{"formula": "Sr-doped Ga17In19N36 layer with a thickness of 10 nm", "xc": "drift-diffusion with HSE06 capture coefficients and radiative matrix elements", "log₁₀ η_int at 10 A/cm² [%]": -2.04}